Computed values

hydroxyl-covered MgO(111) with a starting bridging OH coverage of 13.1 nm⁻², after ligand exchange of 6.6 OH per nm² for F, reaction OH(surface) + 1/2 F2(g) → F(surface) + 1/2 O2(g) + 1/2 H2(g), simulation cell with a 0.92 nm² cross-section parallel to the surface by rev-vdW-DF2//r²SCAN+rVV10 (remark: not checked against measurements) => mean reaction energy (from zero up to this coverage) -1.10 eV
initially unpassivated rhodium (100) surface with chlorine adsorbed to an areal density of 3.5 atoms/nm², reaction 1/2 Cl2(g) → Cl(surface), simulation cell with a 1.15 nm² cross-section parallel to the surface by r²SCAN+rVV10 (remark: this method missed its lab check; its electronic state is in doubt) => mean reaction energy (from zero up to this coverage) -2.72 eV, mean reaction energy (from 0.9 per nm² up to this coverage) -2.71 eV
initially bare rutile TiO2(110), after replacing 2.6 O per nm² by S, reaction O(surface) + 1/2 S2(g) → S(surface) + 1/2 O2(g), simulation cell with a 1.15 nm² cross-section parallel to the surface by HSE06//r²SCAN+rVV10 (remark: not checked against measurements; sensitive to the slab's thickness) => mean reaction energy (from zero up to this coverage) 2.35 eV
Ge(100) slab with S surface coverage of 9.4 atoms per square nanometre, built from the bare p(2×2) surface with buckled dimers, reaction 1/2 S2(g) → S(surface), simulation cell with a 1.28 nm² cross-section parallel to the surface by r²SCAN+rVV10 (remark: this method missed its lab check on metals; a rebuilt layer, which a real surface needn't reach) => mean reaction energy (from zero up to this coverage) -1.70 eV, mean reaction energy (from 6.2 per nm² up to this coverage) -1.38 eV
initially unpassivated ruthenium (10-10) surface with chlorine adsorbed to an areal density of 6.5 atoms/nm², reaction HCl(g) → Cl(surface) + 1/2 H2(g), simulation cell with a 0.92 nm² cross-section parallel to the surface by RPBE//r²SCAN+rVV10 (remark: r2SCAN+rVV10 missed its lab check; r2SCAN+rVV10's magnetism here may be an artefact) => mean reaction energy (from zero up to this coverage) -1.03 eV
initially unpassivated iridium (100) surface with iodine adsorbed to an areal density of 3.4 atoms/nm², reaction 1/2 I2(g) → I(surface), simulation cell with a 1.18 nm² cross-section parallel to the surface by r²SCAN+rVV10 (remark: this method missed its lab check) => mean reaction energy (from zero up to this coverage) -2.67 eV, mean reaction energy (from 0.9 per nm² up to this coverage) -2.63 eV
4H-SiC(0001), with one H on each top Si atom, after replacing 3.1 H per nm² by Cl, reaction H(surface) + HCl(g) → Cl(surface) + H2(g), 0.98 nm² cell by rev-vdW-DF2//r²SCAN+rVV10 (remark: r2SCAN+rVV10 missed its lab check on metals; on the hexagonally stacked one of this polytype's two terraces) => mean reaction energy (from zero up to this coverage) -0.94 eV, mean reaction energy (from 1.0 per nm² up to this coverage) -0.94 eV
initially bare α-quartz SiO2(0001), closed by siloxane bridges, after replacing 3.5 O per nm² by 2 Cl each, reaction O(surface) + Cl2(g) → 2 Cl(surface) + 1/2 O2(g), 1.44 nm² cell by RPBE//r²SCAN+rVV10 (remark: not checked against measurements; a rebuilt layer, which a real surface needn't reach) => mean reaction energy (from zero up to this coverage) 0.25 eV
Br-adsorbed Si(111) (θ = 3.9 Br/nm², clean starting surface: 2×2 with adatoms and rest atoms), reaction 1/2 Br2(g) → Br(surface), simulation cell with a 1.53 nm² cross-section parallel to the surface by r²SCAN+rVV10 (remark: this method missed its lab check on metals) => mean reaction energy (from zero up to this coverage) -2.43 eV, mean reaction energy (from 2.6 per nm² up to this coverage) -2.38 eV
5.8 HF nm⁻² on initially bare hexagonal La2O3(0001), reaction HF(g) → HF(surface, split or whole), simulation cell with a 1.20 nm² cross-section parallel to the surface by HSE06//r²SCAN+rVV10 (remark: not checked against measurements; a rebuilt layer, which a real surface needn't reach) => mean reaction energy (from zero up to this coverage) -2.46 eV, mean reaction energy (from 3.3 per nm² up to this coverage) -2.52 eV
Br/GaAs(110) with 8.9 Br atoms nm⁻² adsorbed on the originally clean surface, reaction 1/2 Br2(g) → Br(surface), simulation cell with a 1.35 nm² cross-section parallel to the surface by r²SCAN+rVV10 (remark: this method missed its lab check on metals; a rebuilt layer, which a real surface needn't reach) => mean reaction energy (from zero up to this coverage) -1.52 eV, mean reaction energy (from 5.9 per nm² up to this coverage) -1.11 eV
N/RuAl(110) with 8.0 N atoms nm⁻² adsorbed on the originally clean surface, reaction NH3(g) → N(surface) + 3/2 H2(g), simulation cell with a 1.00 nm² cross-section parallel to the surface by rev-vdW-DF2//r²SCAN+rVV10 (remark: r2SCAN+rVV10 missed its lab check; a rebuilt layer, which a real surface needn't reach; r2SCAN+rVV10's magnetism here may be an artefact) => mean reaction energy (from zero up to this coverage) 0.38 eV
initially bare GaN(10-10), after replacing 4.1 N per nm² by 3 Br each, reaction N(surface) + 3/2 Br2(g) → 3 Br(surface) + 1/2 N2(g), 0.99 nm² cell by r²SCAN+rVV10 (remark: not checked against measurements; a rebuilt layer, which a real surface needn't reach) => mean reaction energy (from zero up to this coverage) -4.17 eV
F/HfN(100) with 7.4 F atoms nm⁻² adsorbed on the originally clean surface, reaction 1/2 F2(g) → F(surface), simulation cell with a 0.81 nm² cross-section parallel to the surface by rev-vdW-DF2//r²SCAN+rVV10 (remark: not checked against measurements; r2SCAN+rVV10's magnetism here may be an artefact) => mean reaction energy (from zero up to this coverage) -4.95 eV, mean reaction energy (from 4.9 per nm² up to this coverage) -4.65 eV
hydroxyl-terminated monoclinic ZrO2(-111) with 4.5 bridging OH/nm², loaded with 0.8 HCl/nm², reaction HCl(g) → HCl(surface, split or whole), simulation cell with a 1.33 nm² cross-section parallel to the surface by r²SCAN+rVV10 (remark: not checked against measurements; a rebuilt layer, which a real surface needn't reach) => mean reaction energy (from zero up to this coverage) -1.91 eV
a-Al2O3 with surface OH (rearranged structure) after OH → Br exchange at 1.8 sites/nm², reaction OH(surface) + HBr(g) → Br(surface) + H2O(g), simulation cell with a 1.11 nm² cross-section parallel to the surface by rev-vdW-DF2//r²SCAN+rVV10 (remark: not checked against measurements; a rebuilt layer, which a real surface needn't reach; one patch of a glass that a learned potential made) => mean reaction energy (from 0.9 per nm² up to this coverage) 0.26 eV